Compound	Symmetry	System	Method	Isotropic ¹⁷O hyperfine constant A_iso [MHz]	A_dip(¹⁷O) (A∥ = A_iso + 2A_dip) [MHz]	CQ(¹⁷O) [MHz]	ηQ	N↑ − N↓ in the atom's Voronoi cell [electrons]	Integrated s spin density inside the atomic PAW sphere [electrons]
monoclinic HfO2	P21/c	Sn on Hf's site next to Y on Hf's site, charge 0, spin 1/2, about C1 symmetry, nucleus: O with 1 Sn at 2.01 Å, 1 Hf at 2.10 Å, 1 O at 2.23 Å and 1 Y at 2.39 Å, 2.23 Å from the atom with the most spin	HSE06	-41.9	-58.2	6.48	0.73	0.357	0.008